With rev-vdW-DF2, we obtain for HexSH adsorbed on Mo(110), with half a layer of O in threefold hollows (2×1) (undissociated, 0.89 molecules/nm²) (remark: at best metastable, as a reacted form is lower in r2SCAN+rVV10) a shortest S-Mo bond length between adsorbate and surface of 2.44 Å.
With rev-vdW-DF2, we obtain for HexSH adsorbed on bare β-Mo2N(001) (undissociated, 0.69 molecules/nm²) (remark: the surface is metastable, as it has a lower form; at best metastable, as a reacted form is lower in r2SCAN+rVV10) a shortest S-Mo bond length between adsorbate and surface of 2.53 Å.